DFT results

Compound & Space group & Functional & Remark & Formation energy [eV per atom] & experiment \\
\hline
ScAgHfS₄ & Imma, no. 74 & HSE06 & - & -1.59 & - \\
CsPbIBr₂ & Pmn2₁, no. 31 & PBEsol & - & -1.35 & - \\
V4ZnGeC2 & P-6m2 & LDA & doubtful: it includes the strain energy of another functional's geometry & -0.50 & - \\
InCu₃O₂ & Cmce, no. 64 & MACE-MPA-0 (machine-learned potential) & doubtful: it relaxed to a cell whose proportions differ from the given one's by over 8% & -0.53 & - \\
Sc₆Ge₂N & Fm-3m, no. 225 & HSE06 & doubtful: it includes the strain energy of another functional's geometry & -0.84 & - \\
Mg4Zn4SeTe7 & Pmm2 & optPBE-vdW & - & -0.72 & - \\
CsAlSe₂ & C2/c, no. 15 & MACE-MPA-0 (machine-learned potential) & - & -1.21 & - \\
Sc₅AsSe₄ & Immm, no. 71 & PBEsol & - & -1.65 & - \\
Rb₂TeBr₄I₂ & I4/m, no. 87 & HSE06 & - & -1.08 & - \\
Ca₂MgO₃ & P-3m1, no. 164 & MACE-MPA-0 (machine-learned potential) & - & -2.94 & - \\
beta-ZnP₂ & P2₁/c, no. 14 & HSE06 & doubtful: it includes the strain energy of another functional's geometry & -0.31 & ZnP2 (phase not stated): formation enthalpy = -24.3 kcal/mol (298 K) \\
TaNb₂W₅ & Cmcm, no. 63 & r2SCAN & - & -0.07 & - \\